## CaLa2Ir [R-3m], (11-20) surface, 6.2 Å film
HSE06 results
work function: 2.80 eV

## LiZn2GaSe4 (lithium zinc gallium selenide) [I-42m]
PBEsol results
elastic stiffness constant C33: 72.15 GPa
elastic stiffness constant C44: 31.15 GPa
polycrystalline Poisson's ratio ν (Hill average): 0.311
aggregate compressional wave velocity V_P: 4.140 km/s
polycrystalline transverse sound velocity: 2.167 km/s
Debye characteristic temperature from elastic data: 254.8 K

## MgCd2HgTe4 (magnesium cadmium mercury telluride) [P3m1], (11-20) slab, 6.9-Å-thick slab
r2SCAN results
conduction band minimum below the vacuum level: 3.61 eV

## Pr-Cd compound PrCd2, (10-10)-oriented slab, ~9 Å thick
PBEsol+U+SOC results
total magnetic moment per atom: 0.84 μ_B/atom